Calculated properties

r2SCAN predicts that a (101) slab of tetragonal Fe-Ni compound Fe₅Ni₃ [P4/mmm] has an electron work function of 4.42 eV.
r2SCAN predicts that a (112) slab of orthorhombic Ba-Ni-Zn compound BaNiZn₂ [Cmcm] (ISPIN = 1) has an electron work function of 2.61 eV.
r2SCAN gives a (112̄2) slab of hexagonal strontium palladium arsenide SrPd₆As₄ [P6̄m2] an electron work function of 3.95 eV.
r2SCAN+rVV10 predicts that a (130) slab of orthorhombic La-Mg-Ga compound LaMg₅Ga₂ [Immm] has an electron work function of 3.73 eV.
PBEsol predicts that a (001) slab of monoclinic Y₄Se₃S₂ [C2/m] has an electron work function of 3.69 eV.
r2SCAN predicts that a (121) slab of orthorhombic yttrium gallium germanide Y₂GaGe₂ [Immm] has an electron work function of 3.41 eV.
r2SCAN gives a (001) slab of tetragonal Ta-Ni-Al compound Ta₄NiAl [P4/nbm] (ISPIN = 1) an electron work function of 4.64 eV.
r2SCAN gives a (131) slab of orthorhombic Sr-Pd-Zn compound Sr₂Pd₄Zn₅ [Fmmm] an electron work function of 3.47 eV.